Ni4B3 on ZnS(001) / DFT (r2SCAN) / interface energy 1.58 J/m²
hexagonal Cr2AlC(0001) deposited on tetragonal BiOF(001) / r2SCAN+rVV10 (remark: this method failed a lab check: work of separation) / work of separation 1.57 J/m²
amorphous Al2O3 with a crystalline PdTa metal gate, with 7 interfacial O atoms per nm² / DFT (r2SCAN) (remark: a learned potential made the glass) / work function of the parted electrode 5.478 eV / unrelaxed work of separation 2.133 J/m²
S replacing N at the interface between Al0.25Ga0.75N and the GaN(0001) substrate, at a coverage of 2.85 × 10¹⁴ atoms cm⁻² / DFT (r2SCAN) / energy relative to the main interface site (in place of N, in the interior of GaN) -0.01 eV / energy relative to the main interface site (in place of N, in the sixth atomic layer of GaN) 0.00 eV / energy relative to the main interface site (in place of N, in the fourth atomic layer of GaN) 0.00 eV / energy relative to the main interface site (in place of N, in the second atomic layer of GaN) 0.04 eV / energy relative to the main interface site (in place of N, in the first atomic layer of Al0.25Ga0.75N) 0.03 eV / energy relative to the main interface site (in place of N, in the interior of Al0.25Ga0.75N) 0.17 eV
amorphous Ga0.9Hf0.1O1.55/Ge7Sn heterojunction / dielectric-dependent PBE0 (remark: a learned potential made the glass; this method failed its lab check) / computed insulator gap 4.871 eV
β-AlGaO3–β-(Al0.125Ga0.875)2O3 heterointerface, pseudomorphic on β-Al1.5In0.25Ga0.25O3(010) / a dielectric-dependent hybrid + SOC / electron barrier from the first layer into the second -0.877 eV / computed first layer's gap 6.339 eV / computed second layer's gap 5.416 eV
tetragonal Zr3GeO8(001) deposited on body-centered cubic Ta(100) / r2SCAN+rVV10 (remark: an idealized interface; this method failed its lab check) / inverse interface capacitance with frozen ions -2.5 m²/F / added equivalent oxide thickness with frozen ions -0.9 Å
film of Hf(0001) on W-ended WC(0001) (tungsten carbide structure) / r2SCAN+rVV10 / spacing 2.47 Å